Calculated properties

Q: What does r2SCAN+rVV10 give for the reaction O-Hf(OEt)3* → O-HfH(OEt)2* + MeCH=O (β-hydride elimination; following O-H* + Hf(OEt)4 → O-Hf(OEt)3* + EtOH; the grafted Hf is bonded to one O and one OH of the surface) on α-cristobalite SiO2(101) surface with a single-silanol density of 4.9 nm⁻² (cell cross-section 1.63 nm² parallel to the surface) (remark: not checked against measurements; the saddle may be that of another motion)?
A: The activation barrier is 2.01 eV, the reverse barrier (from the adsorbed products) is 0.09 eV and the overall barrier (largest rise from any state to a later one, desorption included) is 2.88 eV.